First-principles data

When TcTaTe4 (Pmmn, orthorhombic) is calculated with r²SCAN+rVV10, the total magnetic moment per atom is 0.0 Bohr magnetons per atom.
We ran r2SCAN meta-GGA on Cu2CsI2Br (Cmcm, orthorhombic) and found that its total magnetic moment per atom is 0.0 Bohr magnetons per atom.
We ran r2SCAN meta-GGA on CuLiO (F-43m, cubic) and found that its total magnetic moment per atom is 0.0 Bohr magnetons per atom.
When Zn2SiS4 (I-4, tetragonal) is calculated with DFT (PBE), the total magnetic moment per atom is 0.0 Bohr magnetons per atom.
When CoF2·2H2O (C2/m, monoclinic) is calculated with r²SCAN+rVV10, the total magnetic moment per atom is 0.0 Bohr magnetons per atom.
When CuFe2NaAs2 (P4/nmm, tetragonal) is calculated with r2SCAN meta-GGA, the total magnetic moment per atom is 0.0 Bohr magnetons per atom.
We ran r²SCAN+rVV10 on CsK2Cu2Cl7 (Cmce) and found that its total magnetic moment per atom is 0.0 Bohr magnetons per atom.
When AgKSe (P6_3/mmc, hexagonal) is calculated with r2SCAN meta-GGA, the total magnetic moment per atom is 0.0 Bohr magnetons per atom.